formula	symmetry	case	method	remark	result
sphalerite-type GaN with Ca and Si occupying 12.5% and 12.5% of the cation sublattice, respectively	-	fully relaxed, single Ga36Ca6Si6N48 SQS	GGA-PBEsol	not checked against measurements	energy difference from the wurtzite phase, E − E_wurtzite -5.4 meV per formula unit
monoclinic hafnium dioxide	P2_1/c, No. 14	complex of Mg at the Hf position and Sn at the Hf position, charge state 0	r²SCAN	-	Bader charge of one O atom 3.0 Å from the defect center (higher value of the 2 types at that distance) -1.29 e; net Bader charge of one oxygen atom located 3.1 Å from the center of the defect, for the lower-valued of 2 kinds of site there -1.34 e; Bader charge of one O atom 3.1 Å from the defect center (higher value of the 2 types at that distance) -0.77 e; O Bader charge (one atom, 3.2 Å from the defect center) -1.32 e; O Bader charge (one atom, 3.8 Å from the defect center) -1.33 e; O Bader charge (one atom, 3.9 Å from the defect center) -1.37 e
wurtzite AlN with Ti on 4.17% of the cation sites and C on 4.17% of the anion sites	-	stress-free, one quasi-random Al46Ti2C2N46 cell	DFT-LDA	-	static relative permittivity εr normal to c at constant strain 8.45; low-frequency dielectric constant for E ∥ c, clamped cell 10.49
clean (110) facet of Mo	-	MoO2Cl2 adsorbed on a full inhibitor layer of acetic acid (bound by AcOH → C2H3O* + O* + ½ H2; 3.9 per nm²), surface cell area 1.54 nm², p = 10 Pa	transition-state theory on optB88-vdW//r2SCAN+rVV10	not checked against measurements; with estimated vibrations	base-10 logarithm of the equilibrium fractional coverage of the intact adsorbate at 400 °C, without reactions -0.8
an intermediate of the gas-phase ligand exchange Rh(Me-amd)(CO)2 + BH3 → RhH(CO)2 + BH2N(C(CH3)(NCH3))(CH3)	-	singlet, with both the old and the new bonds; Me-amd: N,N'-dimethylacetamidinate	r2SCAN-D4//ωB97X-D3(BJ)	not checked against measurements	relative enthalpy ΔH at 298 K (isolated reactants taken as zero) -233.5 kJ/mol
amorphous SiO2 with 1.4 × 10¹⁴ free OH groups/cm²	-	etch step (*O)SiF3 + HF(g) + H2O(g) → *OH + H2O(g) + SiF4(g) (HF breaking the last Si-O back bond, with H2O as the proton's relay; once the site has reacted with 2 HF), surface Si with pre-reaction bonds to F of 1.56, 1.57 and 1.58 Å and to O of 1.59 Å, of which the 1.59 Å one breaks, lateral cell area 1.45 nm²	r2SCAN+rVV10	not checked against measurements; a lower adsorbed state, with the proton already passed, may exist; one patch of a glass that a learned potential made; one site of one small amorphous model; the surface is metastable, as it has a lower form	E(slab with both reactants co-adsorbed) − E(slab) − ΣE(isolated molecules) -1.78 eV
amorphous InGaZnO4 cooled from the melt at 270 K/ps	-	O atom (bonded to 1 In and 3 Zn; 2.85 Å from the defect) at interstitial H (charge +1; as a hydroxyl; nearest metals Ga at 2.4 Å, Zn at 2.4 Å, Zn at 2.6 Å, Zn at 2.9 Å and Zn at 3.2 Å)	HSE06 on r2SCAN geometries	such values missed their lab check; a learned potential made the glass	NQCC C_Q for ¹⁷O 1.13 MHz
CuY	Pm-3m, No. 221	r2SCAN-relaxed structure	HSE06 + Boltzmann transport with a constant mean free path	not checked against measurements	transverse Lorentz-force magnetoresistance Δρ/ρ (mean over three axes, B × MFP = 100 T nm) 0.36 %; transverse Lorentz-force magnetoresistance Δρ/ρ (mean over three axes, B × MFP = 1000 T nm) 16 %; longitudinal orbital magnetoresistance Δρ/ρ at Bℓ = 100 T nm, averaged over three axes 0.072 %; longitudinal orbital magnetoresistance Δρ/ρ at Bℓ = 1000 T nm, averaged over three axes 1.8 %